PBEsol gives substitutional scandium on the tantalum site (Sc_Ta) in TaTiW2 in Pmmm (1-in-8 replacement) a cell parameter a of 3.172 Å, a b of 4.496 Å, a lattice constant c of 4.524 Å, an average distance from the impurity site to the 8 nearest atoms of 2.786 Å and an atomic volume change ΔΩ/Ω0 of 0.409 %.
PBEsol predicts that AgCu3In4S8 in C2 has a ΔH_mix relative to AgInS2 (Ama2) and CuInS2 (Ama2) of 1.303 meV/atom.
r2SCAN predicts that BiPSb2Sr2 in Imma has a V/N of 33 Å^3/atom.
SCAN predicts that Sn substituting for In (site 1 of 2) in In2AlGaS6 in R3 (1 in 6) (remark: doubtful: it includes the strain energy of another functional's geometry) has a substitution energy E_sub of 1.4 eV.
PBE predicts that delafossite PdCoO2 in R-3m (remark: doubtful: it includes the strain energy of another functional's geometry) has a formation enthalpy of -0.8 eV atom⁻¹.
PBE+D3(BJ) gives a two-dimensional crystal of HfSe4V in P2/m (1L nanosheet) a formation enthalpy of -0.8 eV atom⁻¹.
PBE predicts that a two-dimensional crystal of MoS4W (biaxially strained in-plane by +2%) has a conduction band minimum below the vacuum level of 4.5 eV.
vdW-DF gives a (11-20)-oriented AlB2-type B2Hf surface (film 7.8 angstroms in thickness) a vacuum work function of 4.1 eV. In the lab, B2Hf (P6/mmm) shows a work function of 3.6 eV (298 K).
PBEsol predicts that substitutional tin on the aluminum site (Sn_Al) in AlInN4Sc2 in P2/m (1-in-4 replacement) has a cell parameter a of 5.408 Å, a b of 3.169 Å, a lattice constant c of 5.503 Å, an average distance from the impurity site to the 6 nearest atoms of 2.229 Å and an atomic volume change ΔΩ/Ω0 of 2.032 %.
PBEsol predicts that TaNbC2 in P-6m2 has a bulk modulus of 299 GPa.
PBEsol predicts that a (010)-oriented PdSi2Ti surface in P21/m (film 5.3 angstroms in thickness) has a vacuum work function of 4.5 eV.
LDA gives a (100)-oriented C54-Si2Ti surface (film 4.7 angstroms in thickness) a ⟨dNN⟩ of 2.436 Å, a separation of the film's two opposite outermost atomic planes of 3.430 Å and a separation of the closest pair of atoms of 2.419 Å.
LDA gives a (110)-oriented Al2CuRu surface in P4/mmm (film 8.6 angstroms in thickness) a density of electronic states g(E) within roughly 0.2 eV on either side of the Fermi level of 0.396 states/eV per atom.
PBEsol predicts that a (010)-oriented B4ThW surface in Cmmm (film 14.4 angstroms in thickness) has a density of electronic states g(E) within roughly 0.2 eV on either side of the Fermi level of 0.364 states/eV per atom.
HSE06+D4 gives a (11-20)-oriented CdHgTe2 surface in P3m1 (film 9.2 angstroms in thickness) an ionization potential of 5.6 eV.
PBEsol predicts that a (001)-oriented alpha-MoSi2 surface (film 7.8 angstroms in thickness) has a vacuum work function of 4.5 eV. As measured, MoSi2 (I4/mmm) has a work function of 4.73 eV.
PBEsol predicts that TiVGe4 in F222 has a formation enthalpy of -0.4 eV atom⁻¹.
PBE gives GeHf2O16Si4Sn in P-4m2 a me* of 0.46 mₑ.
LDA gives substitutional magnesium on the indium site (Mg_In) in InLiO in Cmmm (ε_biaxial = -0.8%, strain plane (110) in the ordered-cell basis, doping level 1/8) a cell parameter a of 4.112 Å, a b of 4.172 Å, a lattice constant c of 4.388 Å, an average distance from the impurity site to the 2 nearest atoms of 1.910 Å and an atomic volume change ΔΩ/Ω0 of -0.552 %.
LDA gives Sc substituting for Sr (site 2 of 2) in Sr3Ca2O5 in C2/m (1 in 9) a cell parameter a of 11.45 Å, a b of 3.438 Å, a lattice constant c of 8.432 Å, an average distance from the impurity site to the 6 nearest atoms of 2.206 Å and an atomic volume change ΔΩ/Ω0 of -3.486 %.
HSE06@PBE gives a (11-20)-oriented Ge2SeSnTe2 surface in P3m1 (film 4.2 angstroms in thickness) a conduction band minimum below the vacuum level of 3.8 eV.
PBE predicts that a neutral sulfur vacancy defect (v_S) in zinc-blende SZn in F-43m (supercell size: 32 atoms, chemical potential limit: Zn-rich) has a defect formation energy of 2.0 eV.
TPSS predicts that a neutral molybdenum vacancy defect (v_Mo) in MoN5W4 in P-6m2 (supercell of 40 atoms) has a density of electronic states g(E) within roughly 0.4 eV on either side of the Fermi level of 0.458 states/eV per atom.
PBE gives the (110) surface of L10 NiZn in P4/mmm (7.7 Å film) a γ_surf of 1.6 J/m2.